With HSE06, we obtain for Ag2Cu2InSn [I4mm, #107] (at the lattice parameters of Pd2Cu2InSn) a computed band gap of 0.00 eV.